Relaxed structures from a DFT study of interstitial H at the 1/2⟨111⟩ edge dislocation in W (Im-3m)

They can include metastable forms and reference structures, such as a clean host or a free molecule. Learned potentials proposed many of the starting structures, and made any amorphous part.

The defect in the dipole's cell (HW609), relaxed in PBEsol with the first 426 atoms held:
610
Lattice="39.8148 0 0 0.4843 31.2347 -2.5757 0 0 7.7272" pbc="T T T"
W 19.298 15.622 -1.289
W 0.711 15.689 -1.291
W 3.355 15.82 -1.294
W 16.659 15.759 -1.286
W 6.01 15.929 -1.294
W 14.012 15.882 -1.284
W 8.679 15.984 -1.291
W 11.351 15.967 -1.287
W 0.592 20.234 -1.29
W 19.429 20.182 -1.291
W 3.272 20.339 -1.292
W 16.762 20.297 -1.286
W 5.967 20.417 -1.292
W 11.377 20.444 -1.288
W 14.076 20.389 -1.286
W 8.672 20.455 -1.29
W 3.152 24.807 -1.289
W 16.925 24.777 -1.291
W 5.909 24.88 -1.291
W 8.663 24.918 -1.29
W 11.415 24.911 -1.289
W 14.168 24.861 -1.289
W 19.92 29.047 -1.291
W 40.011 29.091 -1.287
W 3.028 29.21 -1.289
W 17.08 29.177 -1.29
W 5.849 29.31 -1.29
W 14.257 29.289 -1.29
W 8.653 29.368 -1.291
W 11.45 29.361 -1.29
W 5.374 9.097 -0.057
W 7.901 9.272 -0.063
W 0.574 0.068 -0.001
W 17.627 0.074 -0.002
W 3.426 0.197 -0.001
W 14.772 0.211 -0.003
W 6.273 0.311 -0.003
W 11.928 0.324 0
W 9.102 0.365 -0.002
W 26.237 4.12 -0.001
W 29.012 4.095 0
W 31.789 4.123 0.001
W 23.455 4.192 0
W 34.573 4.195 0
W 20.657 4.295 0.002
W 37.372 4.295 -0.003
W 0.37 4.408 -0.006
W 17.84 4.415 0.005
W 3.21 4.536 -0.01
W 14.991 4.553 0.006
W 6.105 4.687 -0.01
W 12.079 4.715 -0.001
W 9.093 4.819 0
W 23.569 8.638 -0.002
W 26.292 8.576 -0.002
W 29.019 8.553 -0.001
W 31.748 8.574 0.001
W 34.474 8.634 0.002
W 20.855 8.729 0.001
W 37.193 8.722 -0.002
W 18.154 8.838 0.008
W 39.901 8.827 -0.008
W 2.76 8.949 -0.023
W 15.489 8.968 0.026
W 10.375 9.293 0.041
W 23.664 13.137 -0.005
W 26.338 13.055 -0.004
W 34.39 13.124 0.003
W 37.052 13.234 0.002
W 21.007 13.252 -0.003
W 18.364 13.384 -0.001
W 39.701 13.363 0
W 2.523 13.502 -0.004
W 15.731 13.528 0.002
W 5.157 13.643 -0.005
W 7.801 13.742 -0.004
W 13.098 13.666 0.002
W 10.452 13.753 0
W 18.472 17.949 0.001
W 39.592 17.923 -0.003
W 2.43 18.047 -0.005
W 5.097 18.148 -0.005
W 15.82 18.071 0.002
W 7.779 18.21 -0.003
W 10.468 18.217 0
W 13.151 18.166 0.002
W 18.644 22.481 -0.005
W 2.308 22.552 -0.002
W 5.031 22.632 -0.004
W 15.933 22.578 -0.001
W 7.758 22.681 -0.003
W 10.486 22.687 -0.001
W 13.212 22.651 0
W 18.875 26.91 -0.005
W 2.158 26.983 0
W 16.072 27.02 -0.002
W 4.952 27.076 -0.002
W 7.733 27.134 -0.003
W 10.508 27.145 -0.002
W 13.285 27.104 -0.001
W 38.972 31.217 -0.001
W 12.895 9.13 0.063
W 7.845 6.914 1.249
W 22.458 2.027 1.288
W 36.509 2.071 1.286
W 19.623 2.152 1.289
W 39.346 2.193 1.285
W 2.385 2.325 1.284
W 16.77 2.29 1.288
W 13.895 2.44 1.286
W 5.261 2.468 1.286
W 8.141 2.579 1.282
W 11.014 2.568 1.288
W 28.098 6.325 1.287
W 30.85 6.332 1.288
W 22.591 6.436 1.289
W 25.346 6.362 1.287
W 33.605 6.383 1.288
W 19.829 6.534 1.292
W 36.365 6.465 1.286
W 17.058 6.646 1.3
W 39.13 6.564 1.281
W 2.091 6.674 1.271
W 4.908 6.789 1.259
W 14.248 6.765 1.31
W 11.331 6.902 1.325
W 25.418 10.831 1.284
W 28.12 10.79 1.286
W 30.826 10.796 1.288
W 33.528 10.847 1.29
W 22.728 10.913 1.284
W 36.219 10.936 1.29
W 20.054 11.022 1.287
W 38.894 11.047 1.287
W 17.401 11.149 1.293
W 1.731 11.175 1.279
W 4.355 11.326 1.27
W 14.775 11.3 1.302
W 6.958 11.479 1.267
W 9.565 11.543 1.288
W 12.173 11.461 1.306
W 20.178 15.576 1.285
W 38.766 15.598 1.287
W 1.592 15.734 1.284
W 17.539 15.714 1.289
W 14.896 15.844 1.292
W 4.239 15.86 1.281
W 12.24 15.945 1.29
W 6.899 15.955 1.283
W 9.57 15.986 1.287
W 1.483 20.271 1.284
W 17.653 20.261 1.288
W 4.169 20.369 1.283
W 6.868 20.435 1.285
W 12.278 20.431 1.289
W 14.973 20.361 1.29
W 9.574 20.457 1.287
W 1.309 24.746 1.289
W 17.845 24.745 1.283
W 4.072 24.835 1.286
W 15.086 24.836 1.286
W 6.828 24.898 1.285
W 9.58 24.921 1.286
W 12.332 24.899 1.287
W 1.141 29.131 1.288
W 18.025 29.135 1.285
W 3.97 29.246 1.286
W 6.786 29.336 1.285
W 12.383 29.343 1.285
W 15.196 29.255 1.286
W 9.586 29.374 1.285
W 3.644 8.994 2.544
W 6.228 9.16 2.504
W 8.746 9.3 2.54
W 18.579 0.028 2.575
W 1.525 0.112 2.575
W 4.377 0.238 2.574
W 15.724 0.166 2.573
W 7.218 0.338 2.571
W 12.874 0.291 2.574
W 10.042 0.362 2.574
W 27.163 4.106 2.575
W 29.937 4.099 2.576
W 32.716 4.143 2.576
W 24.384 4.164 2.575
W 35.505 4.226 2.575
W 21.591 4.258 2.577
W 38.308 4.331 2.572
W 1.313 4.449 2.568
W 18.781 4.373 2.579
W 15.946 4.505 2.583
W 4.167 4.583 2.566
W 7.089 4.737 2.574
W 13.058 4.661 2.581
W 10.076 4.81 2.566
W 24.476 8.614 2.573
W 27.2 8.563 2.574
W 29.928 8.555 2.576
W 32.656 8.59 2.577
W 21.758 8.696 2.575
W 35.381 8.661 2.577
W 19.052 8.8 2.581
W 38.098 8.755 2.572
W 0.982 8.865 2.564
W 16.375 8.921 2.593
W 13.754 9.07 2.625
W 11.222 9.255 2.642
W 27.232 13.038 2.573
W 24.554 13.105 2.571
W 32.607 13.068 2.578
W 21.891 13.211 2.572
W 35.28 13.158 2.579
W 19.244 13.339 2.574
W 37.936 13.276 2.577
W 0.766 13.408 2.574
W 16.608 13.479 2.577
W 3.401 13.55 2.571
W 13.976 13.623 2.578
W 6.037 13.683 2.571
W 11.336 13.732 2.577
W 8.685 13.758 2.573
W 19.353 17.905 2.576
W 0.66 17.966 2.572
W 16.705 18.033 2.577
W 3.317 18.084 2.57
W 14.043 18.138 2.578
W 5.99 18.174 2.571
W 8.675 18.219 2.573
W 11.364 18.205 2.576
W 16.838 22.548 2.574
W 3.215 22.581 2.572
W 14.12 22.63 2.576
W 5.939 22.653 2.572
W 8.667 22.688 2.573
W 11.395 22.68 2.575
W 3.09 27.016 2.574
W 17.005 26.986 2.572
W 5.88 27.1 2.573
W 8.658 27.144 2.573
W 11.433 27.137 2.574
W 14.212 27.08 2.574
W 20.015 31.216 2.575
W 3.022 6.712 3.841
W 5.87 6.835 3.829
W 5.223 11.382 3.842
W 7.826 11.514 3.846
W 23.399 1.989 3.863
W 34.625 1.996 3.863
W 20.57 2.109 3.864
W 37.454 2.111 3.861
W 0.48 2.236 3.86
W 17.724 2.243 3.864
W 3.342 2.372 3.86
W 14.856 2.39 3.862
W 6.223 2.512 3.862
W 11.973 2.532 3.86
W 9.099 2.584 3.859
W 26.263 6.345 3.862
W 29.015 6.322 3.863
W 31.768 6.345 3.864
W 23.51 6.408 3.863
W 34.524 6.407 3.863
W 20.75 6.499 3.866
W 37.286 6.497 3.86
W 0.238 6.599 3.854
W 17.984 6.607 3.872
W 15.193 6.724 3.884
W 8.96 6.919 3.85
W 12.319 6.864 3.899
W 26.318 10.813 3.861
W 29.022 10.786 3.862
W 31.728 10.808 3.864
W 23.624 10.882 3.859
W 34.427 10.874 3.866
W 20.943 10.983 3.861
W 37.113 10.971 3.865
W 18.283 11.105 3.866
W 39.78 11.088 3.86
W 2.609 11.222 3.852
W 15.648 11.246 3.874
W 13.041 11.413 3.883
W 10.437 11.53 3.874
W 21.058 15.53 3.86
W 39.646 15.643 3.862
W 18.419 15.668 3.863
W 2.473 15.778 3.858
W 15.778 15.802 3.867
W 5.124 15.897 3.857
W 13.127 15.916 3.867
W 7.788 15.974 3.86
W 10.46 15.981 3.864
W 18.542 20.222 3.863
W 2.377 20.306 3.859
W 15.868 20.331 3.865
W 5.068 20.395 3.859
W 7.77 20.447 3.861
W 13.178 20.412 3.865
W 10.476 20.453 3.863
W 18.767 24.71 3.857
W 2.231 24.778 3.863
W 16.005 24.808 3.861
W 4.99 24.859 3.861
W 7.746 24.911 3.861
W 10.498 24.919 3.862
W 13.25 24.882 3.862
W 18.971 29.092 3.86
W 2.086 29.171 3.863
W 16.137 29.217 3.861
W 4.91 29.28 3.861
W 13.319 29.319 3.861
W 7.72 29.356 3.861
W 10.518 29.371 3.861
W 16.676 0.12 5.149
W 5.325 0.277 5.149
W 13.822 0.253 5.149
W 8.161 0.356 5.148
W 36.438 4.259 5.149
W 39.246 4.369 5.146
W 2.259 4.491 5.142
W 5.133 4.634 5.141
W 11.078 4.768 5.137
W 25.384 8.593 5.149
W 39.001 8.79 5.146
W 1.873 8.905 5.135
W 4.513 9.043 5.108
W 7.064 9.223 5.073
W 25.445 13.078 5.147
W 22.777 13.173 5.147
W 20.125 13.295 5.148
W 1.645 13.455 5.149
W 4.278 13.598 5.146
W 6.918 13.717 5.147
W 1.544 18.008 5.147
W 4.206 18.118 5.146
W 6.884 18.195 5.147
W 17.742 22.515 5.148
W 4.122 22.608 5.147
W 6.848 22.669 5.148
W 17.939 26.949 5.147
W 6.806 27.119 5.148
W 9.583 27.148 5.149
W 15.141 27.052 5.149
W 39.438 0.025 5.15
W 2.475 0.155 5.151
W 10.984 0.347 5.151
W 25.311 4.14 5.151
W 28.088 4.098 5.151
W 30.863 4.108 5.152
W 22.524 4.224 5.152
W 33.644 4.167 5.151
W 19.72 4.334 5.154
W 16.896 4.459 5.158
W 14.028 4.606 5.156
W 8.095 4.783 5.159
W 28.11 8.556 5.15
W 30.838 8.562 5.152
W 33.565 8.611 5.153
W 22.663 8.666 5.15
W 36.287 8.69 5.151
W 19.952 8.763 5.154
W 17.263 8.878 5.163
W 14.616 9.017 5.187
W 12.057 9.2 5.225
W 9.556 9.3 5.156
W 33.499 13.094 5.154
W 36.167 13.195 5.154
W 38.819 13.319 5.152
W 17.486 13.431 5.151
W 14.854 13.577 5.154
W 12.218 13.703 5.154
W 9.568 13.762 5.15
W 20.233 17.86 5.15
W 17.589 17.992 5.153
W 14.932 18.106 5.154
W 9.572 18.221 5.15
W 12.259 18.189 5.153
W 1.403 22.52 5.151
W 15.027 22.606 5.151
W 9.577 22.69 5.15
W 12.304 22.668 5.151
W 1.223 26.947 5.152
W 4.022 27.047 5.15
W 12.358 27.123 5.15
W 20.968 31.17 5.151
W 38.021 31.173 5.15
W 35.567 2.032 6.438
W 21.515 2.067 6.44
W 18.675 2.197 6.44
W 38.399 2.151 6.436
W 1.431 2.28 6.436
W 15.814 2.339 6.439
W 4.301 2.42 6.437
W 12.933 2.49 6.436
W 7.182 2.55 6.436
W 10.057 2.582 6.439
W 27.181 6.332 6.438
W 29.933 6.325 6.439
W 24.428 6.383 6.439
W 32.686 6.362 6.44
W 35.444 6.435 6.438
W 21.671 6.467 6.441
W 38.208 6.53 6.435
W 1.163 6.636 6.426
W 18.907 6.569 6.446
W 3.961 6.749 6.413
W 6.849 6.882 6.393
W 27.219 10.799 6.437
W 29.924 10.788 6.439
W 32.629 10.825 6.441
W 21.835 10.947 6.436
W 24.52 10.855 6.435
W 35.324 10.903 6.442
W 38.005 11.008 6.439
W 0.849 11.131 6.433
W 19.167 11.063 6.44
W 16.523 11.196 6.447
W 3.483 11.273 6.424
W 6.089 11.435 6.417
W 8.694 11.537 6.429
W 21.938 15.485 6.435
W 37.886 15.553 6.44
W 16.128 6.685 6.456
W 13.293 6.811 6.466
W 10.273 6.922 6.451
W 13.906 11.357 6.457
W 11.304 11.501 6.455
W 27.29 19.737 -1.307
W 29.904 19.696 -1.28
W 32.51 19.804 -1.268
W 24.689 19.887 -1.308
W 22.073 20.048 -1.298
W 35.116 19.969 -1.276
W 37.748 20.111 -1.284
W 28.224 24.305 -1.317
W 25.291 24.436 -1.318
W 31.798 24.363 -1.251
W 34.641 24.495 -1.264
W 22.463 24.56 -1.307
W 37.436 24.606 -1.277
W 0.389 24.712 -1.285
W 19.688 24.674 -1.297
W 28.537 28.659 -1.289
W 31.414 28.693 -1.286
W 25.662 28.755 -1.286
W 34.297 28.826 -1.286
W 22.78 28.907 -1.29
W 37.165 28.963 -1.286
H 29.918 23.589 -0.448
W 26.535 22.041 -0.075
W 29.024 13.021 -0.001
W 31.712 13.047 0.002
W 26.377 17.537 -0.004
W 29.028 17.477 -0.001
W 31.68 17.523 0.003
W 34.319 17.644 0.003
W 23.741 17.667 -0.005
W 21.111 17.813 -0.002
W 36.952 17.787 0.001
W 29.032 21.903 -0.01
W 23.978 22.228 -0.038
W 34.088 22.198 0.04
W 36.726 22.337 0.014
W 21.332 22.366 -0.014
W 39.411 22.451 0.004
W 27.514 26.473 0.017
W 30.504 26.467 -0.008
W 24.562 26.642 -0.007
W 33.471 26.615 0.013
W 21.697 26.786 -0.009
W 36.34 26.752 0.008
W 39.166 26.874 0.003
W 27.612 30.896 -0.001
W 30.434 30.886 0.002
W 24.773 30.992 0
W 33.269 30.966 0.001
W 21.919 31.124 0
W 36.12 31.088 -0.001
W 31.541 22.008 0.072
W 26.262 24.379 1.248
W 25.276 1.925 1.288
W 28.078 1.872 1.288
W 30.875 1.888 1.288
W 33.684 1.963 1.288
W 25.468 15.326 1.282
W 28.135 15.26 1.285
W 30.808 15.267 1.289
W 33.473 15.345 1.293
W 22.818 15.442 1.283
W 36.124 15.464 1.291
W 28.157 19.705 1.277
W 30.771 19.72 1.305
W 25.553 19.828 1.267
W 33.373 19.862 1.306
W 22.947 19.997 1.275
W 35.989 20.02 1.297
W 20.313 20.139 1.283
W 38.631 20.153 1.289
W 29.677 24.325 1.343
W 32.743 24.407 1.323
W 23.399 24.52 1.265
W 35.579 24.532 1.307
W 20.61 24.637 1.277
W 38.36 24.643 1.296
W 26.622 28.713 1.289
W 29.498 28.657 1.292
W 32.374 28.731 1.288
W 23.737 28.857 1.287
W 35.256 28.873 1.29
W 20.87 29.002 1.285
W 38.116 29.007 1.29
W 27.373 21.989 2.506
W 24.841 22.174 2.527
W 29.921 13.023 2.576
W 27.258 17.506 2.573
W 29.912 17.481 2.576
W 24.619 17.619 2.571
W 32.561 17.557 2.579
W 35.196 17.692 2.578
W 21.988 17.765 2.573
W 37.831 17.833 2.575
W 29.849 21.936 2.605
W 32.369 22.084 2.639
W 34.954 22.249 2.604
W 22.22 22.323 2.557
W 19.544 22.444 2.569
W 37.615 22.377 2.586
W 0.499 22.486 2.577
W 28.519 26.43 2.59
W 31.512 26.506 2.58
W 25.532 26.586 2.566
W 22.647 26.741 2.566
W 34.433 26.663 2.585
W 37.285 26.795 2.583
W 19.813 26.871 2.57
W 40.104 26.911 2.578
W 28.553 30.88 2.576
W 31.377 30.904 2.579
W 25.721 30.953 2.575
W 34.219 31.005 2.575
W 22.871 31.079 2.576
W 37.071 31.131 2.574
W 26.423 19.782 3.844
W 23.82 19.945 3.848
W 27.242 24.339 3.817
W 24.342 24.48 3.839
W 21.535 24.599 3.848
W 26.212 1.901 3.864
W 29.009 1.869 3.865
W 31.809 1.907 3.864
W 26.356 15.298 3.859
W 29.026 15.254 3.863
W 31.698 15.287 3.866
W 23.7 15.4 3.858
W 34.358 15.382 3.868
W 37.005 15.508 3.866
W 29.03 19.692 3.86
W 31.638 19.763 3.883
W 34.242 19.916 3.878
W 21.194 20.094 3.857
W 36.867 20.066 3.87
W 39.518 20.194 3.863
W 30.771 24.326 3.911
W 33.695 24.455 3.888
W 36.509 24.569 3.88
W 39.282 24.678 3.868
W 27.579 28.675 3.863
W 30.453 28.662 3.87
W 24.698 28.806 3.862
W 33.336 28.778 3.864
W 36.212 28.919 3.866
W 21.823 28.955 3.861
W 39.065 29.049 3.865
W 28.128 13.026 5.15
W 28.143 17.487 5.149
W 25.497 17.576 5.147
W 22.865 17.716 5.147
W 38.711 17.879 5.15
W 28.222 21.94 5.102
W 25.704 22.116 5.088
W 23.106 22.277 5.124
W 20.441 22.405 5.141
W 26.507 26.534 5.148
W 23.6 26.694 5.142
W 20.754 26.83 5.144
W 26.667 30.92 5.15
W 30.817 13.032 5.153
W 30.797 17.496 5.152
W 33.44 17.598 5.153
W 36.074 17.739 5.153
W 30.7 21.959 5.201
W 33.225 22.144 5.204
W 35.838 22.294 5.172
W 38.512 22.415 5.157
W 29.501 26.416 5.154
W 32.499 26.564 5.159
W 35.389 26.709 5.161
W 38.227 26.835 5.156
W 29.493 30.876 5.153
W 32.322 30.932 5.154
W 23.823 31.034 5.152
W 35.169 31.046 5.15
W 27.145 1.882 6.44
W 29.942 1.875 6.44
W 32.746 1.933 6.44
W 24.338 1.955 6.439
W 27.245 15.275 6.436
W 29.917 15.256 6.44
W 32.587 15.312 6.443
W 24.583 15.361 6.433
W 35.241 15.422 6.444
